A vacant germanium site (Va_Ge) in α-quartz GeO2 (P3_121) (net spin 1 μB at charge -3 and 0 μB at charge -4) was studied in HSE (remark: one charge is never the lowest (negative U); an unsure charge correction), where its configuration coordinate displacement ΔQ for the -3/-4 transition equals 9.98 amu^½ Å and its largest atom displacement on changing charge state, -3/-4 equals 0.80 angstrom. A defect pair of substitutional gold and substitutional boron (Au_Si–B_Si) in diamond cubic Si (in its lowest form at each charge) was studied in r²SCAN (remark: the spin is unsure; the pair may not be bound), where its acceptor ionization energy (0/-1) equals 0.44 eV, its rate of change with pressure of ET − EV for the (0/-1) level equals 11 meV/GPa and its linear pressure coefficient of E_CBM − ε(0/-1) equals -28 meV/GPa. Within LAK ΔSCF on r2SCAN geometries, an O atom (neighbours Ga at 1.80 Å (which has 4 O), Zn at 1.94 Å (4 O), Zn at 1.99 Å (4 O)) in a-In–Ga–Zn–O with cation ratio In:Ga:Zn = 1:3:6 (defect-free, quenched sample 7) (remark: not checked against measurements; a learned potential made the glass) is found to have an O 1s core-level binding energy shift relative to the O average in the defect-free film of -0.38 eV. Within rev-vdW-DF2, the reaction Pt(Cp)* → Pt(cyclo[CCHCHCHCH])* + H* on Pt(111) (remark: this method missed its lab check; the barrier may be too low, as DFT didn't follow the whole path) is found to have a forward activation barrier from the adsorbed reactant of 0.63 eV. Within RPBE + transition-state theory with a kT/h prefactor, O-vacancy defect near the interface of an amorphous Hf0.5Zr0.5O2 film on amorphous SiO2 (0.3 Å into the amorphous Hf0.5Zr0.5O2 from interface 1, total charge 0, reaction: the O vacancy + H2 → 2 H on its cations) (remark: one path at one site in one model; the H2 is bound to the site; not checked against measurements) is found to have a common logarithm of the zero-point-corrected back-reaction rate in s⁻¹ at 125 °C of -0.1 and a common logarithm of the zero-point-corrected back-reaction rate in s⁻¹ at 400 °C of 5.4. An O atom (bonded to 4 Zn; 3.36 Å from the defect) at interstitial H (charge +1; as a hydroxyl; nearest metals Zn at 2.3 Å, Zn at 2.4 Å, Zn at 2.5 Å, Zn at 2.6 Å and Zn at 3.1 Å) in amorphous InZnO_x (In/Zn = 1/5) was studied in r²SCAN (remark: such values missed their lab check; a learned potential made the glass; the sign means little, as η is near 1), where its ¹⁷O quadrupole coupling constant (C_Q) equals -2.04 MHz and its electric field gradient asymmetry parameter equals 0.93. An O atom (bonded to 3 In and 1 Ga; 3.05 Å from the defect) at an O vacancy with one H 2.7 Å away (charge -1; as H on metal; the missing O was bonded to 1 In and 3 Zn; the metals nearest to the vacant site are In at 1.4 Å, Zn at 2.2 Å, Zn at 2.4 Å, Zn at 3.0 Å and In at 3.2 Å) in InGaZnO4 in the amorphous state was studied in LAK on r2SCAN geometries (remark: such values missed their lab check; a learned potential made the glass; metals trap two of the electrons, and in HSE06 such forms are almost never as stable as charge +1; includes a lasting rearrangement of the glass), where its ¹⁷O quadrupole coupling constant (C_Q) equals -2.59 MHz. A selenium dopant on an oxygen site (Se_O) in beta-Ga2O3 (on the O site with 3 Ga neighbours at a mean 1.91 Å, net spin 1 μB at charge +3 and 0 μB at charge +2) was studied in DD-r2SCAN (remark: one charge is never the lowest (negative U); the host also self-traps holes; such values missed their lab check), where its Eem for hole capture at q = +2 (vertical, if radiative) equals 0.27 eV and its E_opt (vertical), hole photoionization to the valence band from charge +3 equals 2.68 eV. Within transition-state theory on r2SCAN+rVV10, a single Cu adatom on Nb(100) (remark: this method missed its lab check on barriers; the prefactor is assumed, and may be tenfold off) is found to have a rate per path of the adatom exchange mechanism with a surface-layer atom at 25 °C of 2.3e-05 s⁻¹, a rate per path of the adatom exchange mechanism with a surface-layer atom at 100 °C of 0.063 s⁻¹, a rate per path of the adatom exchange mechanism with a surface-layer atom at 250 °C of 520 s⁻¹ and a rate per path of the adatom exchange mechanism with a surface-layer atom at 400 °C of 77000 s⁻¹. An O atom (bonded to 1 In, 1 Ga and 1 Zn; 2.86 Å from the defect) at an O vacancy (charge 0; the missing O was bonded to 2 Ga and 1 Zn; nearest metals Ga at 1.5 Å, Ga at 1.6 Å, Zn at 1.9 Å, Ga at 3.5 Å and Zn at 3.5 Å) in amorphous In-Ga-Zn oxide (In:Ga:Zn = 1:3:2) was studied in HSE06 on r2SCAN geometries (remark: such values missed their lab check; a learned potential made the glass), where its ¹⁷O quadrupole coupling constant (C_Q) equals -3.37 MHz. Within HSE06+D3(BJ)//r2SCAN+rVV10, a single niobium adatom supported on monolayer SnS2 in the 1T phase (remark: the same calculation in r2SCAN+rVV10 missed its lab check on metal adatoms) is found to have an adatom adsorption energy, E_ads = E(slab+atom) − E(slab) − E(atom) of -5.889 eV. Within optB88-vdW//rev-vdW-DF2, the SiH3SiH2SiH2 adsorbate on the silicon-terminated (110) face of Mo3Si already covered by 8.9 additional silicon atoms per square nanometer (1.35 nm² cell) (remark: the same calculation in rev-vdW-DF2 missed its lab check on clean surfaces; an adsorbate has partly split) is found to have a change in E_ads with respect to the pristine surface (positive = less strongly bound) of 0.88 eV. A surface O atom (bonded to In, and to W of the adsorbate; 1.0 Å above the adsorbate-free surface's top heavy atom) beside reacted WF6 (split into F5W (on In and O) and F (on In)) on In2O3(111) (bixbyite, clean surface) (coverage 0.56 per nm²) was studied in PBEsol ΔSCF on r2SCAN+rVV10 geometries (remark: its lab check passed, but had no case like this; other products may be lower; less sure, as electrons probably drifted into a level that the hole pulls down), where its O 1s core-level binding energy (CLBE, from the surface's pre-adsorption vacuum level, aligned to one measured peak) equals 537.02 eV and its O 1s CLS relative to the substrate component equals 1.92 eV. Within RPBE//rev-vdW-DF2, SiH2I adsorbed on CsCl-type RuSi(110), Ru/Si termination, Cl precoverage 7.2 nm⁻² (0.97 nm² cell) (remark: the same calculation in rev-vdW-DF2 missed its lab check on clean surfaces; the surface itself rearranges; the layer rearranges into a higher form than its reference, and a lower one may exist) is found to have a formation energy (gas-phase references: SiH4, HI, H2) of -0.27 eV and a change in E_ads with respect to the pristine surface (positive = less strongly bound) of 1.15 eV. Within rev-vdW-DF2, Hhfac adsorbed on Rh(100) (Hhfac: hexafluoroacetylacetone (enol)) is found to have an adsorption-induced change in zero-point energy of -0.04 eV, a Bader net charge Q_ads of -0.78 e, a ΔΦ_ads at an area of 1.82 nm² per adsorbate of 0.15 eV and an upper end of the adsorbate's harmonic vibrational spectrum of 3085 cm⁻¹. Within r2SCAN+rVV10//rev-vdW-DF2, NH3 adsorbed on Mo(110) precovered with 1.1 PhMe per nm² (1.75 nm² cell) (remark: the same calculation in rev-vdW-DF2 missed its lab check on clean surfaces; the clean surface's cell may differ in width) is found to have a change in E_ads with respect to the pristine surface (positive = less strongly bound) of 0.20 eV. Within HSE06 on r2SCAN geometries, Si3Ge (P-4m2) doped with arsenic to 3.8×10²⁰ cm⁻³ (1.04% of the silicon sites) (ordered alloy, periodic array of neutral dopants, site beside 2 Si and 2 Ge, at the undoped r2SCAN lattice, site symmetry mm2, no spin-orbit coupling) (remark: not checked against measurements; another form is close in energy, and other methods may prefer it) is found to have a free electrons per dopant of 1. Within r²SCAN, the (31-41) twin boundary in hcp Hf (remark: not checked against measurements) is found to have a work of separation (W_sep) of 3.32 J/m^2. MoTe2 (2H polytype, P63/mmc) containing 4.1×10²⁰ P atoms per cm³ on 1.56% of its Te lattice sites (bulk layered crystal, periodic array of neutral dopants, at the undoped r2SCAN+rVV10 lattice, no spin-orbit coupling) was studied in TASK on r2SCAN+rVV10 geometries (remark: not checked against measurements; its carriers are neither clearly free nor bound; the valence band edge is ill-defined), where its calculated minority-spin in-gap impurity band centroid above the valence band edge equals 0.28 eV, its calculated bottom of the dopant-induced minority-spin band in the bandgap, referenced to the top of the valence band equals 0.26 eV, its calculated upper limit of the minority-spin band of impurity gap states above the valence-band maximum (VBM) equals 0.31 eV, its occupied fraction of the minority-spin impurity band in the gap equals 1 %, its weight of the minority-spin in-gap impurity states on the P site equals 16 % and its fraction of the minority-spin in-gap impurity band localized on the nearest neighbors of P equals 21 %. gaseous Mo(CO)(NH3) (name: ammine(carbonyl)molybdenum) was studied in binary-encounter-Bethe (BEB) theory on G0W0 levels//ωB97X-D3(BJ) (remark: not checked against measurements), where its total electron ionization (EI) cross-section maximum equals 15.5 Å² and its electron impact energy at maximum σ_ion equals 66 eV. adsorbed CH3N(CH3)CHCH on Al-terminated NiAl(100) was studied in optB88-vdW//rev-vdW-DF2 (remark: the same calculation in rev-vdW-DF2 missed its lab check), where its formation energy (gas-phase references: CH4, NH3, H2) equals 2.10 eV. The etch step H(g) → H (on the site's neighbour Si), with none of the surface's bonds parted (the first reaction of H• near the Ge-Si back bond of (*Ge)(*Si)GeH2; once the site has reacted with 1 H2) on Si0.5Ge0.5(100)-2×1 with one H saturating the dangling bond of each dimer atom (near the site: one Si that starts bonded to Si at 2.35, Si at 2.37, Si at 2.38 and Ge at 2.39 Å, 1.22 nm² cell) was studied in HSE06-D3(BJ)//r2SCAN+rVV10 with a CCSD(T) cluster correction (remark: not checked against measurements; one random arrangement of the alloy), where its reaction energy from separated reactants to product equals -0.50 eV. the dissociation of SiH4* into SiH3* and H* on the Si-terminated NbSi2(10-12) surface precovered with 13.7 Si atoms/nm² (1.53 nm² cell) was studied in r2SCAN+rVV10//rev-vdW-DF2 (remark: not checked against measurements; the layer has a lower arrangement that the search missed), where its reaction energy at infinite separation of the adsorbed species equals -1.04 eV. A titanium dopant on a lanthanum site (Ti_La) in hexagonal La2O3 (net spin 1 μB at charge +2 and 0 μB at charge +1) was studied in HSE (remark: the host also self-traps holes; from an extrapolated curve; such barriers missed their lab check, and real ones can be far lower), where its ΔEb for hole capture, q = +1 (classical, from potential energy curves along the configuration coordinate) equals 0.05 eV and its Marcus barrier height for hole trapping at the defect with charge +1 equals 0.06 eV.